Task: estimate the HISS result for a Cu_Ga center in hexagonal gallium mononitride (total magnetic moment 3 μB for q = +1 and 2 μB for q = 0) (remark: this method missed its lab check).
Answer: transition level above valence band (+1/0) 0.46 eV and transition level below conduction band (+1/0) 3.60 eV

Q: What does a collision-limit estimate on PBE0-D3(BJ) give for the gas-phase reaction SiF3(OH) → SiF3 + OH (remark: not checked against measurements)?
A: The log10 of an upper bound on the high-pressure rate constant in s⁻¹ (200 °C) is -43.5, the log10 of an upper bound on the high-pressure rate constant in s⁻¹ (300 °C) is -32.8 and the log10 of an upper bound on the high-pressure rate constant in s⁻¹ (400 °C) is -25.3.

Q: What does ωB97M-V//ωB97X-D3(BJ) give for the gas-phase dissociation CF3CF2CHF2⁻ (much stretched) → CHF2CF2⁻ + CF3 (parent molecule: 1,1,1,2,2,3,3-heptafluoropropane) (remark: not checked against measurements; the ion is at best metastable)?
A: The dissociation energy at 0 K is 2.20 eV.

Task: estimate the harmonic transition-state theory on rev-vdW-DF2 result for the reaction Al(CH3)3Br* → Al(CH3)3* + Br* on Mo(110) (remark: this method missed its lab check on barriers; an adsorbate has partly split; a pose with a barely broken bond is lower; the path may rise further; only an estimate, as no saddle converged; further bonds break past the saddle).
Answer: log10 of the forward rate constant in s⁻¹ (200 °C) 11.8, log10 of the forward rate constant in s⁻¹ (300 °C) 11.8 and log10 of the forward rate constant in s⁻¹ (400 °C) 11.8

Task: estimate the PBE0-D3(BJ)//ωB97X-D3(BJ) result for gaseous MoS (name: molybdenum monosulfide) (remark: not checked against measurements).
Answer: vertical ionization energy 7.46 eV, adiabatic ionization energy 7.44 eV, vertical electron affinity 1.44 eV, adiabatic electron affinity 1.54 eV and anion vertical detachment energy 1.59 eV

Q: What does ωB97M-V//r2SCAN+rVV10 give for the reaction O-H* + RuCp2 → O-Ru(C5H5)* + CpH (RuCp2 = bis(cyclopentadienyl)ruthenium) on hydroxylated monoclinic ZrO2(-111) with 4.5 bridging OH nm⁻² (A = 1.33 nm² per cell) (remark: not checked against measurements)?
A: The reaction energy (from the separated reactants to the adsorbed products) is 0.64 eV, the reaction energy (from the separated reactants to the separated products) is 2.23 eV, the reaction energy (from the separated reactants to the separated products, with the surface annealed) is 0.94 eV and the desorption energy of the gaseous product is 1.59 eV.

Q: What does HSE06-D3(BJ)//r2SCAN+rVV10 give for the reaction H2O(g) → OH* + H* (dissociative adsorption) at neighbouring atoms of two dimers in one row (bare Si and bare Si) on clean Si(001)-(2×1) (A = 2.36 nm² per surface cell) (remark: not checked against measurements; the path was followed in a higher electronic state)?
A: The reaction energy (from the separated reactants to the product) is -2.38 eV.

Task: estimate the rev-vdW-DF2 with spin-orbit coupling result for a 5-layer stack of BN in Ab Bc Cb Bc Ab stacking (stacking listed bottom to top, anions in uppercase) (remark: not checked against measurements).
Answer: conduction band minimum relative to the vacuum above (at M) -1.970 eV, share of the conduction band minimum on layer 1 from the bottom 6 %, share of the conduction band minimum on layer 2 from the bottom 23 %, share of the conduction band minimum on layer 3 from the bottom 42 %, share of the conduction band minimum on layer 4 from the bottom 23 % and share of the conduction band minimum on layer 5 from the bottom 6 %

Task: estimate the r2SCAN with HSE06 band edges result for a Pd_i center in 4H-carborundum (remark: a lower state may be missing; a further charge may be stable).
Answer: highest stable charge 2 e and lowest stable charge 0.00 e

Task: estimate the r2SCAN+rVV10 result for a t-Hf0.5Zr0.5O2 (112) slab in vacuum (P42/nmc, 5 cation layers) (indexing cell: 3.6 × 3.6 × 5.2 Å, cation order: alternating Hf/Zr planes, adsorbates: none) (remark: not checked against measurements; the film left that phase as it relaxed, and what it became depends on the search).
Answer: excess stress per face along the cell's 5.06 Å edge (positive if tensile) -2.52 N/m, excess stress per face perpendicular to the cell's 5.06 Å edge (positive if tensile) 7.47 N/m and magnitude of the shear excess stress per face along the cell's 5.06 Å edge 0.03 N/m

Task: estimate the r²SCAN result for an O atom (bonded to 2 In and 1 Ga; 3.12 Å from the defect) at an O vacancy (charge 0; the missing O was bonded to 3 In and 1 Ga; nearest metals Ga at 1.7 Å, In at 2.0 Å, In at 2.5 Å, In at 2.7 Å and In at 3.2 Å) in amorphous In-Ga-O with In:Ga = 1:1 (remark: such values missed their lab check; a learned potential made the glass; it may ionize in a larger cell).
Answer: quadrupole coupling C_Q of ¹⁷O 5.71 MHz and field-gradient asymmetry η 0.66

Q: What does rev-vdW-DF2//r2SCAN+rVV10 give for the reaction Hf(NO3)4 → Hf(NO3)4* (between the inhibitors) at a full inhibitor layer of acetylacetone (enol) (bound by Hacac → C5H7O2* + ½ H2; 2.5 per nm²) on Ru (0001), bare (A = 1.57 nm² per cell) (remark: not checked against measurements; the inhibitors move aside, over an unknown barrier; the top may be a constrained point on the way into the layer)?
A: The transition-state energy (relative to the separated reactants) is -0.07 eV.

Task: estimate the r2SCAN+rVV10 on r2SCAN geometries result for an excess Ca atom in non-crystalline InGaZnO4 (charge q = +2, EF − E_VBM = Eg/2, mean of the per-cell minimum-energy sites) (remark: not checked against measurements; a learned potential made the glass).
Answer: solution energy (against bulk Ca) -6.30 eV and solution energy (against a free Ca atom) -8.54 eV

Q: What does r²SCAN give for wurtzite AlN with La on 8.33% of the cation sites ((0001) film at +2% biaxial strain, one quasi-random Al44La4N48 cell) (remark: the same calculation in r2SCAN+rVV10 missed its lab check)?
A: The optical permittivity perpendicular to c is 4.70 and the optical permittivity along c is 4.80.

Task: estimate the HSE06 on r2SCAN geometries result for an In atom (bonded to 5 O at 2.06 to 2.26 Å) in amorphous InGaZnO4 (cooled at 3 K/ps) (defect-free, quenched sample 2) (remark: such values missed their lab check, which had only other elements; a learned potential made the glass).
Answer: quadrupole coupling C_Q of ¹¹⁵In -231 MHz

Task: estimate the rev-vdW-DF2 result for CoCl2* + SiH3* → CoCl* + SiH3Cl* on CoSi2(111) (Si termination) (remark: this method puts whole depositions too far uphill).
Answer: reaction energy (each species adsorbed separately) 0.72 eV

Task: estimate the r²SCAN result for amorphous indium zinc oxide (In:Zn = 1:3 in atomic ratio) with interstitial oxygen (at a site where it rests at charge 0 as a peroxide ion, with O bonded to Zn at 1.98 Å, In at 2.18 Å, and O bonded to Zn at 1.94 Å, Zn at 2.08 Å, In at 2.27 Å, Fermi level at the conduction band minimum, against ½O2) (remark: a learned potential made the glass; not checked against measurements, and a related check on crystals missed; a single hole may be bound too weakly; one site in one model).
Answer: formation energy (charge -1) 0.25 eV

Task: estimate the binary-encounter-Bethe (BEB) theory on Hartree-Fock orbitals with an ωB97M-V threshold result for gaseous SnCl4(PH3) (name: tetrachloro(phosphine)tin) (remark: not checked against measurements).
Answer: electron-impact ionization rate coefficient (Maxwellian electrons, kT = 2 eV) 3e-16 m³/s, electron-impact ionization rate coefficient (Maxwellian electrons, kT = 3 eV) 3.1e-15 m³/s, electron-impact ionization rate coefficient (Maxwellian electrons, kT = 5 eV) 2.4e-14 m³/s and electron-impact ionization rate coefficient (Maxwellian electrons, kT = 10 eV) 1.3e-13 m³/s

Q: What does LAK + Boltzmann transport with a constant mean free path give for Sc9Ni5Ge8 [Immm] (r2SCAN structure, axes a < b < c) (remark: the same calculation in r2SCAN missed its lab check; a component's sign depends on the scattering that is assumed; may not be converged; so anisotropic that a polycrystal's value can lie far from the mean)?
A: The ordinary weak-field Hall coefficient at 295 K (negative if electron-like) (field along a) is 10.0 ×10⁻¹⁰ m³/C, the ordinary weak-field Hall coefficient at 295 K (negative if electron-like) (field along b) is -1.81 ×10⁻¹⁰ m³/C, the ordinary weak-field Hall coefficient at 295 K (negative if electron-like) (field along c) is 0.666 ×10⁻¹⁰ m³/C and the ordinary weak-field Hall coefficient at 295 K (negative if electron-like) (averaged over directions) is 2.96 ×10⁻¹⁰ m³/C.

Task: estimate the HSE result for an O-O dimer formed by self-trapped holes (peroxide, defect charge +2) in an amorphous oxide with cation ratio In:Ga:Zn = 1:1:2 (EF at the conduction band minimum, pristine-film reference, on atoms within a few Å of an O site with states at the VBM (original first shell: 2 Zn at 1.82 and 1.91 Å, 1 In at 2.14 Å)) (remark: a learned potential made the glass; not checked against measurements, and a related check on crystals missed; one site in one model).
Answer: formation energy (charge +2) 3.60 eV

Q: What does transition-state theory on rev-vdW-DF2//r2SCAN+rVV10 give for trichloro(cyclopentadienyl)hafnium adsorbed on a full inhibitor layer of bis(dimethylamino)dimethylsilane (bound by SiMe2(NMe2)2 + H* → SiC4H12N* + C2H7N; 2.1 per nm²), less one molecule per cell, on amorphous SiO2 surface with an OH density of 4.1 nm⁻² (A = 1.45 nm² per cell) (remark: not checked against measurements; one patch of a glass that a learned potential made; the reference layer relaxed to a lower form; the slab has a lower form; with estimated vibrations)?
A: The Arrhenius activation energy of molecular desorption (250 °C) is 0.55 eV, the log10 of the rate constant of molecular desorption in s⁻¹ (150 °C) is 11.2 and the log10 of the rate constant of molecular desorption in s⁻¹ (250 °C) is 12.4.

Q: What does CCSD(T)//ωB97X-D3(BJ) give for the gas-phase dissociative ionization e⁻ + BEtCl2 → BCl2⁺ + C2H5 + 2 e⁻ (remark: not checked against measurements)?
A: The thermochemical threshold energy at 0 K is 11.72 eV.

Task: estimate the ωB97M-V//ωB97X-D3(BJ) result for the complex of SiHF3 with Al(CH3)2F formed when SiF4 and AlH(CH3)2 exchange ligands in the gas phase (singlet state) (remark: not checked against measurements).
Answer: enthalpy at 298 K relative to the separated reactants -92.8 kJ/mol

Q: What does HSE06 (partly with r2SCAN force constants) + T-matrix and Boltzmann transport give for an Y_Si center in zinc-blende Ge0.5Si0.5 [F-43m, cubic] (ordered structure, charge state +1, off-center Y, free-carrier scattering neglected) (remark: the same calculation in r2SCAN missed its lab check on dopants that give free carriers; rough, as its electronic state depends on the k-points; the real, disordered material conducts heat much less well)?
A: The lattice thermal conductivity at 300 K (1e17 defects/cm³) is 131 W/(m K), the lattice thermal conductivity at 300 K (1e18 defects/cm³) is 119 W/(m K), the lattice thermal conductivity at 300 K (1e19 defects/cm³) is 75.8 W/(m K) and the lattice thermal conductivity at 300 K (1e20 defects/cm³) is 29.7 W/(m K).

Task: estimate the r2SCAN+rVV10 result for a full inhibitor layer of 1,3-dimethylimidazol-2-ylidene (bound by IMe → C5H7N2* + ½ H2) on pristine (100) surface of TiN (surface cell area 1.78 nm², 3.4 molecules nm⁻²).
Answer: mean length of the C-Ti bonds to the surface 2.24 Å, mean Bader charge of a molecule's largest adsorbed fragment -0.57 e and change in the cell's dipole moment from the uninhibited surface (positive if its positive end points outward) 1.18 e Å

Task: estimate the harmonic transition-state theory on rev-vdW-DF2 result for the reaction Zn(C2H5)(hfac)* → Zn(hfac)* + C2H5* on Rh(111) (hfac: hexafluoroacetylacetonate) (remark: this method missed its lab check on barriers).
Answer: log10 of the forward rate constant in s⁻¹ (200 °C) 11.3, log10 of the forward rate constant in s⁻¹ (300 °C) 11.5, log10 of the forward rate constant in s⁻¹ (400 °C) 11.7, log10 of the backward rate constant in s⁻¹ (300 °C, per site at unit coverages) 10.7 and log10 of the reaction probability per collision from the gas (300 °C) 0.0

Q: What does r2SCAN+rVV10 give for Mg-doped polar orthorhombic ZrO2 (Pca2₁) with Mg on 3.12% of cation sites and charge-compensating vacancies on 1.56% of O sites (biaxially strained (0%) (111) film, single Zr31MgO63 SQS, coherent polarization reversal through the tetragonal structure)?
A: The volume per cation site (at the transition state) is 33.84 Å³ and the theoretical band gap (at the transition state) is 4.31 eV.

Task: estimate the r2SCAN-D4//ωB97X-D3(BJ) result for the Ir(O)H2⁺ + O + 2e⁻ channel in electron ionization of gaseous IrO2H2 (remark: not checked against measurements).
Answer: thermochemical threshold energy at 0 K 14.24 eV

Q: What does PBE0-D3(BJ)//ωB97X-D3(BJ) give for the gas-phase dissociative electron attachment e⁻ + Ru(NMe2) → Ru + NMe2⁻ (remark: not checked against measurements; an atom's spin-orbit lowering may be too small)?
A: The thermochemical threshold energy at 0 K is 1.79 eV.

Q: What does ωB97X-D3(BJ) give for the vapor-phase conversion of MoI4 and Si2H6 into MoHI3 and SiH3SiH2I by exchange of ligands?
A: The reaction entropy at 298 K and 1 bar is 39.2 J/(mol K) and the zero-point contribution to the reaction enthalpy is -1.2 kJ/mol.

Task: estimate the PBEsol + Landauer transport result for the C54 TiSi2 (011) twin boundary with Mn substituting for Ti (0.88 at./nm² of solute, a < b < c) (remark: the same calculation in r2SCAN missed its lab check on pure metals' clean boundaries; the solute hardly binds there; the solute's site lies off the boundary plane; what a magnetic solute adds depends strongly on the functional; the functionals differ on the solute's moment; may not be converged; its magnetic state is unsure).
Answer: specific resistance of one spin channel alone (spin up) 2.14 fΩ m² and specific resistance of one spin channel alone (spin down) 2.14 fΩ m²

Q: What does PBEsol on rescaled r2SCAN geometries give for a substrate-free layer, 2.99 nm thick, parallel to the (111) plane of Al (aluminium) [Fm-3m, cubic] (13 monolayers, 300 K, transport along [10-1]) (remark: not checked against measurements)?
A: The ballistic conductance per width is 44.4 G₀/nm, the ballistic conductance per cross-sectional area is 1.14 ×10¹⁵ S/m², the ratio to the bulk's ballistic conductance per area is 0.783 and the ratio to the bulk's conductivity (at the same constant relaxation time) is 0.666.